Computed values

Compound  Symmetry  System  Theory  Remark  Result
Ti5In  P-62m  (10-10) surface, 13.1 Å film  HSE06 hybrid DFT  -  density of states within about 0.2 eV of the Fermi level 0.728 states/eV per atom
HfNi2Si2  P4/nmm  (100) surface, 3.7 Å film  HSE06 hybrid DFT  doubtful  density of states within about 0.2 eV of the Fermi level 0.429 states/eV per atom
tetragonal RuCrNbTa (110) surface  P4mm  6.6 Å thin film  DFT (PBEsol)  -  density of states within about 0.2 eV of the Fermi level 1.016 states/eV per atom; spin polarisation near the Fermi level -24.84 %; largest spin moment on one atom 1.395 μB
rhombohedral AlGa₂Pd₄Ca (101̄0) surface  R3̄m  3.7 Å thin film  AM05  doubtful  density of states within about 0.2 eV of the Fermi level 0.375 states/eV per atom
tetragonal Au₂VNb₂ (001) surface  I4/mmm  22.8 Å thin film  r2SCAN meta-GGA  -  density of states within about 0.2 eV of the Fermi level 0.801 states/eV per atom
Al₂MnV  -  (110) slab, approximately 12 Å thick, with In on the outermost Al sites  BEEF-vdW  doubtful  density of states within about 0.2 eV of the Fermi level 0.554 states/eV per atom; spin polarisation near the Fermi level -46.08 %; largest spin moment on one atom 2.205 μB
Ga₄Ti₂La  -  (100) slab, around 14 Å in thickness, indices relative to the ordered structure's axes, outermost Ga exchanged for Zn  HSE06 hybrid DFT  -  density of states within about 0.2 eV of the Fermi level 0.804 states/eV per atom
tetragonal ZnSc₂  I4/mmm  -  TM  -  density of states within about 0.2 eV of the Fermi level 1.265 states/eV per atom; mean Fermi velocity 1.969 10⁵ m/s
tetragonal Ru₂NdGe₂  I4/mmm  -  vdW-DF2  -  density of states within about 0.2 eV of the Fermi level 0.465 states/eV per atom
tetragonal Sn₂IrRhCa  P4/nmm  -  vdW-DF3-opt1  -  density of states within about 0.2 eV of the Fermi level 0.526 states/eV per atom
tetragonal Zn₂CaSr₃ (110) surface  P4mm  8.1 Å thin film  DFT-LDA  doubtful  density of states within about 0.2 eV of the Fermi level 0.837 states/eV per atom
orthorhombic AlIrMo (001) surface  Imma  11.2 Å thin film  HSE06 hybrid DFT  -  density of states within about 0.2 eV of the Fermi level 0.383 states/eV per atom